Simulation summary

With PBE+U, we obtain for Ba2TiSnO6 in Fm-3m a calculated direct band gap of 2.878 eV.